According to HSE06 ΔSCF on r²SCAN+rVV10 geometries, a surface O atom (bonded to H and Zr, and to In of the adsorbate; level with the adsorbate-free surface's top heavy atom) beside the adsorbed product of the step O-H* + InMe3 → O-InMe2* + CH4 on hydroxylated (-111) facet of m-ZrO<sub>2</sub> bearing 2.3 terminal and 2.3 bridging OH groups plus 2.3 adsorbed H<sub>2</sub>O per nm² (areal coverage of 0.75 per square nanometer) (remark: its lab check passed, but had no case like this; the product may have lower forms) has a core-level O 1s binding energy (from the vacuum level of the adsorbate-free surface, calibrated to one measured line) of 536.05 eV and a core-level O 1s binding-energy shift (relative to the substrate's own line) of 1.54 eV.